Calculated properties

| Compound | Space group | Theory | Formation energy [eV/atom] |
|---|---|---|---|
| Ca2RuH6 | Fm-3m, cubic | r2SCAN | -0.71 |
| Rb2Se3 | Cmc21 | optB86b-vdW | -0.85 |
| SnV3O9 | Cc, monoclinic | r2SCAN+U | -2.19 |
| HgCd2S3 | Cc, monoclinic | r2SCAN+rVV10 | -0.59 |